Simulation summary

When ordered Ge$_{0.5}$Si$_{2.5}$N$_{4}$ (space group Pm) (-4.5% biaxial strain parallel to (001)) is calculated with GGA-PBE, the lattice parameter a is 7.371 Å, the cell parameter along the b axis is 2.822 Å, the lattice parameter c is 7.854 Å, the theoretical density is 3.744 g/cc, the mean NN distance is 1.718 Å and the shortest center-to-vertex distance in the Si coordination polyhedron is 1.698 Å.
We ran PBE+D3(BJ) on WMoSe$_{3}$Te (space group P3m1) and found that its lattice parameter a is 3.329 Å, its lattice parameter c is 12.95 Å, its theoretical density is 8.605 g/cc and its mean NN distance is 2.564 Å.